Computed values

hexagonal elemental ruthenium (Ru) (P63/mmc, no. 194), (40-41) slab, non-reconstructed, misoriented from (10-10), terraces capped by a narrowly spaced plane pair, second most energetically favorable edge termination at the PBEsol level, its lowest-coordination site being Ru with 6 nearest neighbors by RPBE on rescaled PBEsol geometries (remark: not checked against measurements) -> work function Φ 4.4 eV; vs expt.: Ru (hcp, P63/mmc): work function 4.71 eV (298 K)
OH* → H* + O* on the Si-terminated PtSi(011) surface (b < a < c setting) by r²SCAN+rVV10//rev-vdW-DF2 (remark: the same calculation in rev-vdW-DF2 missed its lab check) -> activation barrier relative to the adsorbed reactant 1.69 eV
amorphous Ga-Zn oxide (Ga:Zn = 1:2), H atom (nearest O at 0.977 and 2.46 Å; its O has Ga at 1.91 Å (which has 4 O), Zn at 1.99 Å (4 O), Zn at 2.46 Å (5 O)) at interstitial H (charge 0; as a hydroxyl; nearest metals Ga at 2.4 Å, Zn at 2.5 Å, Ga at 2.6 Å, Zn at 2.7 Å and Zn at 2.8 Å) by r2SCAN (remark: not checked against measurements; a learned potential made the glass; this form is never the stable one in HSE06) -> ¹H Fermi contact hyperfine coupling -8.3 MHz, ¹H A-tensor principal value (smallest by absolute value) 4.7 MHz, ¹H hyperfine coupling tensor principal component (intermediate in magnitude) -11.0 MHz, principal ¹H hyperfine coupling constant of greatest magnitude -18.5 MHz
first intermediate in the aqueous cleavage of the Ge-Si bond of Ge(SiH3)(OH)2-SiH3 (a cluster model of SiGe) by HF2⁻ with NH4⁺, 3 further explicit waters, etchant at 1 mol/L, its parts already together, associative path; at this point: adduct by ωB97M-V/SMD//B3LYP-D4 -> Wiberg bond index of the Ge–Si bond to the leaving group 0.94, net atomic charge of the germanium centre from intrinsic atomic orbitals 0.87 e, IAO partial charge of the leaving silicon atom 0.41 e, Ge-F Wiberg bond order (new bond) 0.19
[Ga(C4H5O6)(H2O)5]²⁺ = [Ga(C4H4O6)(H2O)4]⁺ + H2O + H⁺ (aqueous), ligand, in any protonation state: L-tartrate by LC-ωPBE-D3(BJ)/SMD//B3LYP-D4 with no outer waters and a literature proton hydration energy (remark: the same calculation in ωB97M-V/SMD missed its lab check; the method's mean absolute error on like measurements is 4.1 log units) -> −log₁₀ Ka (T = 25 °C) -4.8
monoclinic gallium sesquioxide, vacancy-N pair (VGa–NO), ground-state structure at each charge state q by HSE06 (remark: not checked against measurements) -> lowest principal value of the force dipole tensor at defect charge q = +4, Fermi level at the top of the valence band (positive when it dilates the crystal) 2.3 eV, P2 (principal elastic dipole components ordered P1 ≤ P2 ≤ P3, positive = expansive), q = +4, EF = E_VBM 4.7 eV, maximum eigenvalue of the elastic dipole tensor Pij for q = +4 and EF = E_VBM (positive = expansive) 9.0 eV
non-crystalline In-Ga oxide of metal composition In:Ga = 3:1, O atom (bonded to 4 In at 2.10 to 2.45 Å), defect-free, melt-quenched sample 2 by r2SCAN (remark: such values missed their lab check; a learned potential made the glass) -> ¹⁷O quadrupolar coupling constant C_Q 4.41 MHz, electric field gradient asymmetry parameter 0.38
reaction Hhfac* → hfac* + H* on Ir(111), Hhfac: hexafluoroacetylacetone (enol), hfac: hexafluoroacetylacetonate by harmonic transition-state theory on r²SCAN+rVV10//rev-vdW-DF2 (remark: the same calculation in rev-vdW-DF2 missed its lab check on barriers) -> log10 k_fwd (s⁻¹) at 200 °C 6.3, log10 k_fwd (s⁻¹) at 300 °C 7.6, log10 k_fwd (s⁻¹) at 400 °C 8.5, log10 kb (s⁻¹ per site, unit coverages) at 300 °C 5.9, common logarithm of the reaction probability per molecule striking the surface from the gas at 300 °C 0.0